Calculated properties

r²SCAN run on H3NY2 (space group I-42d, #122) finished: heat of formation = -1.1 eV per atom